First-principles data

rev-vdW-DF2 run on reaction Ru(cyclo[C(CHCH3)CHCHCHCH])* → Ru* + cyclo[C(CHCH3)CHCHCHCH]* on Ru/Si-terminated CsCl-type RuSi(110) (remark: this method puts whole depositions too far uphill) finished: reaction energy (each species adsorbed separately) = 1.42 eV
r²SCAN run on H_i at the fcc Cu asymmetric Σ75 (3 4̄ 0)/(2 1̄1 10) GB (52.2° misorientation), MLIP stability rank 2/151 (rank 1 most stable), solute coverage 1.04 atoms/nm² finished: shortest H-Cu distance = 1.75 Å, Bader charge of the H solute = -0.29 e, Voronoi volume of the H solute = 7.6 Å³
r2SCAN ΔSCF on r2SCAN+rVV10 geometries run on pristine Ir(111), C atom (bonded to 2 O and C) of intact adsorbed acetic acid, θ = 0.98 nm⁻² finished: core-level C 1s binding energy (from the Fermi level, calibrated to one measured line) = 287.72 eV
rev-vdW-DF2 run on Al(N(CH3)2)2(EtCp) adsorbed on Al/Co-terminated CoAl(110) finished: zero-point energy change on adsorption = -0.02 eV, net Bader charge on the adsorbate = -0.70 e, work function change on adsorption (one adsorbate per 1.6 nm²) = -0.89 eV, highest harmonic wavenumber of the adsorbate = 3090 cm-1